DFT-r2SCAN run on orthorhombic ScTaMnFeSi2 (space group Pmc21) finished: average energy of a set of vacancies = 2.30 eV
DFT-HSE06 run on orthorhombic CdTeO4 (space group Pbcn) finished: calculated lowest direct bandgap = 2.91 eV
r2SCAN+rVV10 run on SrN2 (space group I4/mmm) finished: E_form = -0.73 eV atom⁻¹
r2SCAN+rVV10 run on monoclinic K2GeSe3 (space group P21/c) finished: modulus of rigidity = 6 GPa, Young's modulus (Y) = 15 GPa
r2SCAN+rVV10 run on rhombohedral TaN2H (space group R3m) finished: modulus of rigidity = 43 GPa, Young's modulus (Y) = 113 GPa
DFT-r2SCAN run on monoclinic ordered NiGe0.4Si0.6 (space group P21/c) finished: bulk elastic modulus = 168 GPa
r2SCAN+rVV10 run on orthorhombic H2SiCO(0 0 1) slab (space group I212121) finished: E_vac − E_VBM = 6.15 eV
DFT-r2SCAN run on orthorhombic Ti3NbGaGe7(0 0 1) slab (space group Pmm2) finished: surface energy σ = 1.18 J/m²
DFT-r2SCAN run on hexagonal Ca2Mo3O8 (space group P63mc) finished: bulk elastic modulus = 154 GPa
r2SCAN+rVV10 run on tetragonal Ag2BeSiTe4 (space group I-4) finished: density ρ = 5.74 g/cm³, decomposition energy (negative if stable) = 4 meV/atom, cohesive energy = 3.31 eV atom⁻¹
DFT-r2SCAN run on monoclinic Nd2Os3B5 (space group C2) finished: density ρ = 10.63 g/cm³, decomposition energy (negative if stable) = -12 meV/atom, DOS(EF) = 0.39 per eV per atom
DFT-r2SCAN run on orthorhombic FeB3 (space group Pmm2) finished: density ρ = 5.07 g/cm³, decomposition energy (negative if stable) = 64 meV/atom, cohesive energy = 5.88 eV atom⁻¹, DOS(EF) = 0.16 per eV per atom